Computed values

a free-standing (111) film of 2 cation layers cut from monoclinic (P21/c) HfO2, bare by HSE06 on r2SCAN+rVV10 geometries (remark: this method missed its lab check; the k-mesh can miss a band edge) -> ionization energy (IE) from the bulk VBM to the mean vacuum level of the two faces 8.05 eV
isolated slab with 6 metal-atom layers built from bulk P42/nmc ZrO₂ in the (110) orientation, H₂O adsorbed on both surfaces at 1 per 26 Å² each, indexed to lattice parameters 3.6, 3.6 and 5.2 Å by one-shot HSE06 on r2SCAN+rVV10 orbitals and geometries (remark: not checked against measurements; it may have no barrier to the lower form; sensitive to the arrangement of H; only metastable; the k-mesh can miss a band edge) -> ionisation energy on the higher-vacuum-level side 7.60 eV, E_vac − E_VBM at the surface with the lower E_vac 7.52 eV, electron affinity (EA) at the higher-vacuum-level face 2.10 eV, EA (lower-vacuum-level face) 2.02 eV, calculated energy gap (counting any surface states) 5.50 eV
vacuum-separated Hf₀.₅Zr₀.₅O₂ (001) slab containing 6 cation planes and constructed from the antipolar orthorhombic structure (space group Pbca), indexing basis (a, b, c) = (10.0, 5.2, 5.1) Å, interleaved Hf and Zr planes, ε∥ = -3% (biaxial), both faces bare by r2SCAN+rVV10 (remark: not checked against measurements; the k-mesh can miss a band edge) -> ionization energy averaged over both surfaces 6.88 eV, χ (mean of both faces) 3.05 eV, calculated energy gap (counting any surface states) 3.83 eV